Computed values

At the DFT-r2SCAN level, Cr₄AgZnTe₄Se₄ in Imm2 shows a mean Se–neighbor distance (4 nearest neighbors) of 2.559 angstrom. At the DFT-HSE06 level, Ag2HgSiOSe3 in Cm shows a mean Se–neighbor distance (4 nearest neighbors) of 2.572 angstrom. According to DFT-HSE06, MgHg₂STeSe in P1 has a mean Se–neighbor distance (4 nearest neighbors) of 2.641 angstrom. At the r2SCAN+rVV10 level, ordered W₃Se₀.₅S₁.₅ in Amm2 shows a mean Se–neighbor distance (4 nearest neighbors) of 2.617 angstrom. According to DFT-HSE06, ZnCd4Se2Te3 in Cm has a mean Se–neighbor distance (4 nearest neighbors) of 2.632 angstrom. At the r2SCAN+D3(BJ) level, ordered TiTe₂.₅Se₀.₅ in Pm shows a mean Se–neighbor distance (4 nearest neighbors) of 2.752 angstrom and a mean Te–neighbor distance (4 nearest neighbors) of 2.899 angstrom. According to DFT-PBEsol, Cu₃SbTeSe₃ in Cm has a mean Se–neighbor distance (4 nearest neighbors) of 2.446 angstrom and a mean Te–neighbor distance (4 nearest neighbors) of 2.601 angstrom. According to DFT-r2SCAN, Cu2ZnGa2Se5 in Cm has a mean Se–neighbor distance (4 nearest neighbors) of 2.429 angstrom.